Formula  Space group  Functional  E_f [eV/atom]
Au3InSe4  Ibam  r²SCAN+rVV10  -0.22